DFT results

Compound & Case & Theory & Remark & Impurity-induced excess boundary resistance (resistance × area) [fΩ m²] & RA [fΩ m²] & Average reflection probability R for electrons incident from the (3 -4 0) grain [%] & Average reflection probability R for electrons incident from the (2 -11 10) grain [%] & Areal Landauer conductance [×10¹⁵ S/m²] \\
\hline
interstitial N at a high-Σ asymmetric grain boundary in bcc Mo (Σ75, (3 -4 0)/(2 -11 10), 52.2°) & site 2 of 147, sorted from most to least stable with an ML potential, 0.67 solute atoms nm⁻² & PBEsol + Landauer transport & the same calculation in r2SCAN missed its lab check on pure metals' clean boundaries & 0.020 & 0.926 & 53.3 & 52.6 & 0.5718 \\